- zinc-blende GaAs (space group F-43m), Cu at the Ga position, most stable configuration of each charge state: HSE (remark: a charge isn't stable at this strain) charge transition level ε(0/-1) relative to the VBM at +2% biaxial strain in the (001) plane, most favorable defect orientation -0.023 eV
- 3C-SiC (space group F-43m), B on C's site, in its lowest form at each charge: HSE (remark: the spin is unsure; a charge isn't stable at this strain; not checked against measurements) charge transition level ε(+1/0) relative to the VBM at +2% biaxial strain in the (001) plane, most favorable defect orientation -0.015 eV
- diamond cubic Si (space group Fd-3m), pair made of a substitutional Al impurity and a substitutional B impurity, most stable configuration of each charge state: HSE (remark: a charge isn't stable at this strain) charge transition level ε(0/-1) relative to the VBM at +2% biaxial strain in the (001) plane, most favorable defect orientation -0.021 eV
- periclase (MgO), S at the O position, most stable configuration of each charge state: HSE (remark: the supercell may bias an open shell's anisotropy; a charge isn't stable at this strain; not checked against measurements) charge transition level ε(+1/0) relative to the VBM at +2% biaxial strain in the (001) plane, most favorable defect orientation 0.566 eV
- c-In2O3, O vacancy defect, most stable configuration of each charge state: HSE (remark: the supercell may bias an open shell's anisotropy; a charge isn't stable at this strain; not checked against measurements) charge transition level ε(+2/+1) relative to the VBM at +2% biaxial strain in the (001) plane, most favorable defect orientation 2.489 eV